* rhombohedral As(0001) contact on hexagonal InGaO3(0001): r2SCAN+rVV10 with HSE06 band edges (remark: this method failed a lab check: a barrier's change between two metals on one substrate) n-type Schottky barrier -0.29 eV, p-type Schottky barrier 3.59 eV
* cubic Co2MnAl(110)/cubic BAs(110): r2SCAN+rVV10 smallest cross-interface atomic separation 1.95 angstrom, interface dipole -0.23 eV
* ScGa on CdTe(001): r2SCAN with HSE06 band edges (remark: this method failed its lab check) n-type Schottky barrier 0.63 eV, p-type Schottky barrier 0.61 eV
* film of Ta5Si3 on Si(100), with interfacial Te: DFT (r2SCAN) energy per unit interface area 1.59 J/m²
* Cu(001) on TiSi2(111) (C49 structure): r2SCAN+rVV10 metal–substrate distance 1.59 angstrom
* film of Al on BAs(001): r2SCAN with HSE06 band edges (remark: this method failed a lab check: a barrier's change between two contacts on one III–V crystal; this method failed a lab check: a barrier's change between two nitrides or other such compounds on Si or Ge) n-type Schottky barrier 1.27 eV, p-type Schottky barrier 0.49 eV
* amorphous Si0.8B0.2O0.76N0.76 on GaN: dielectric-dependent PBE0 (remark: a learned potential made the glass) theoretical insulator bandgap E_g 6.696 eV
* Bi replacing Ge or Si at the interface of SiO2 grown on Si0.75Ge0.25(001), 1.66·10¹⁴ at./cm²: hybrid DFT (HSE06) (remark: energies inside the insulator are largely the cost of charging the slab; an idealized interface; this method failed its lab check) relative energy (Ge site in bulk-like Si0.75Ge0.25 vs. main interface site) 0.01 eV, ΔE vs. main interface site (Ge site, 3rd atomic layer of Si0.75Ge0.25) 0.00 eV